crystal, case, functional, solution energy of Tl on the Ge site [eV], E_sol(Tl_Ge) at the solubility limit [eV], relaxation volume of Tl on the Ge site [Å³], solute–vacancy binding energy of Tl substituting for Ge [eV]
epsilon1-tricopper germanide, thallium dissolved at low concentration, DFT-r2SCAN, 1.04, 1.04, 8.5, 0.18